{"compound": "LiCuZnIn₂Te₅", "space_group": "P1, No. 1", "system": "reaction: uptake_O2", "method": "the RPA on a reaction (on r²SCAN's orbitals)", "RPA-calculated energy liberated on incorporation of O₂ [eV per molecule]": 5.04}